Computed values

At the r²SCAN level, tetragonal HfNb2Ga4 (I4/mmm) shows an electric field gradient (EFG) Vzz at hafnium nuclei of 20.4 ×10²¹ V/m², an asymmetry parameter of the electric field gradient at Hf of 0.00, an abs(CQ) for Hf of 1663 MHz, a highest nuclear quadrupole resonance frequency of hafnium of 356 MHz, an electric field gradient (EFG) Vzz at niobium nuclei of -9.26 ×10²¹ V/m² and an asymmetry parameter of the electric field gradient at Nb of 0.00.
According to r2SCAN+rVV10, monoclinic CsNaZnI4 (P2_1/m) has an electric field gradient (EFG) Vzz at cesium nuclei of -3.21 ×10²¹ V/m², an asymmetry parameter of the electric field gradient at Cs of 0.64, an abs(CQ) for Cs of 0.266 MHz, a highest nuclear quadrupole resonance frequency of cesium of 0.055 MHz, an electric field gradient (EFG) Vzz at sodium nuclei of -0.60 ×10²¹ V/m² and an asymmetry parameter of the electric field gradient at Na of 0.24.
At the r2SCAN+U level, monoclinic Sr2Ca2Mn3TiO12 (Pm) shows an electric field gradient (EFG) Vzz at titanium nuclei of -2.97 ×10²¹ V/m², an asymmetry parameter of the electric field gradient at Ti of 0.23, an abs(CQ) for Ti of 17.7 MHz and a highest nuclear quadrupole resonance frequency of titanium of 3.78 MHz.
According to r2SCAN+rVV10, triclinic PdTeIBr (P-1) has an electric field gradient (EFG) Vzz at bromine nuclei of 46.2 ×10²¹ V/m², an asymmetry parameter of the electric field gradient at Br of 0.19, an abs(CQ) for Br of 345 MHz and a highest nuclear quadrupole resonance frequency of bromine of 173 MHz.
According to r²SCAN, cubic NpSn3 (Pm-3m) has an electric field gradient (EFG) Vzz at tin nuclei of 17.8 ×10²¹ V/m² and an asymmetry parameter of the electric field gradient at Sn of 0.15.
At the r2SCAN+rVV10 level, monoclinic Cs4HBr2F (P2/m) shows an electric field gradient (EFG) Vzz at hydrogen nuclei of -0.031 ×10²¹ V/m², an asymmetry parameter of the electric field gradient at H of 0.21, an abs(CQ) for H of 0.0022 MHz, a highest nuclear quadrupole resonance frequency of hydrogen of 0.0017 MHz, an electric field gradient (EFG) Vzz at fluorine nuclei of 0.189 ×10²¹ V/m² and an asymmetry parameter of the electric field gradient at F of 0.81.
According to r²SCAN, Ta4GaC3 (P63/mmc) has an electric field gradient (EFG) Vzz at gallium nuclei of -13.6 ×10²¹ V/m², an asymmetry parameter of the electric field gradient at Ga of 0.00, an abs(CQ) for Ga of 56.3 MHz and a highest nuclear quadrupole resonance frequency of gallium of 28.2 MHz.
According to r²SCAN, cubic Y4MgAl12 (Im-3m) has an electric field gradient (EFG) Vzz at yttrium nuclei of 3.99 ×10²¹ V/m², an asymmetry parameter of the electric field gradient at Y of 0.00 and an electric field gradient (EFG) Vzz at magnesium nuclei of 0.00 ×10²¹ V/m².
At the r²SCAN level, C-type Lu2O3 shows an electric field gradient (EFG) Vzz at oxygen nuclei of 1.51 ×10²¹ V/m², an asymmetry parameter of the electric field gradient at O of 0.40, an abs(CQ) for O of 0.932 MHz and a highest nuclear quadrupole resonance frequency of oxygen of 0.271 MHz.
At the r²SCAN level, Ca2Ir3Sn (R-3m) shows an electric field gradient (EFG) Vzz at calcium nuclei of -0.82 ×10²¹ V/m², an asymmetry parameter of the electric field gradient at Ca of 0.00, an abs(CQ) for Ca of 0.812 MHz, a highest nuclear quadrupole resonance frequency of calcium of 0.174 MHz, an electric field gradient (EFG) Vzz at tin nuclei of -11.6 ×10²¹ V/m² and an asymmetry parameter of the electric field gradient at Sn of 0.00.
According to r2SCAN+rVV10, rhombohedral Ba2AsBr (R-3m) has an electric field gradient (EFG) Vzz at barium nuclei of 4.37 ×10²¹ V/m², an asymmetry parameter of the electric field gradient at Ba of 0.00, an abs(CQ) for Ba of 24.9 MHz, a highest nuclear quadrupole resonance frequency of barium of 12.5 MHz, an electric field gradient (EFG) Vzz at arsenic nuclei of 3.26 ×10²¹ V/m² and an asymmetry parameter of the electric field gradient at As of 0.00.
At the r2SCAN+U level, monoclinic Ni3Ti(PO4)4 (Pm) shows an electric field gradient (EFG) Vzz at titanium nuclei of 5.63 ×10²¹ V/m², an asymmetry parameter of the electric field gradient at Ti of 0.66, an abs(CQ) for Ti of 33.6 MHz and a highest nuclear quadrupole resonance frequency of titanium of 6.87 MHz.
At the r²SCAN level, Ca2NbN3 (C2/c) shows an electric field gradient (EFG) Vzz at calcium nuclei of -2.50 ×10²¹ V/m², an asymmetry parameter of the electric field gradient at Ca of 0.86, an abs(CQ) for Ca of 2.47 MHz, a highest nuclear quadrupole resonance frequency of calcium of 0.486 MHz, an electric field gradient (EFG) Vzz at niobium nuclei of 13.8 ×10²¹ V/m² and an asymmetry parameter of the electric field gradient at Nb of 0.08.
At the r2SCAN+U+rVV10 level, trigonal Ti3TeCl7 (P3m1) shows an electric field gradient (EFG) Vzz at titanium nuclei of 7.23 ×10²¹ V/m², an asymmetry parameter of the electric field gradient at Ti of 0.13, an abs(CQ) for Ti of 43.2 MHz, a highest nuclear quadrupole resonance frequency of titanium of 9.24 MHz, an electric field gradient (EFG) Vzz at tellurium nuclei of -8.31 ×10²¹ V/m² and an asymmetry parameter of the electric field gradient at Te of 0.00.
According to r2SCAN+rVV10, triclinic C9H15NO4 (P-1) has an electric field gradient (EFG) Vzz at nitrogen nuclei of -2.46 ×10²¹ V/m², an asymmetry parameter of the electric field gradient at N of 0.13, an abs(CQ) for N of 1.21 MHz and a highest nuclear quadrupole resonance frequency of nitrogen of 0.951 MHz.
According to r²SCAN, orthorhombic DyRu2SiC (Cmcm) has an electric field gradient (EFG) Vzz at carbon nuclei of -2.85 ×10²¹ V/m² and an asymmetry parameter of the electric field gradient at C of 0.29.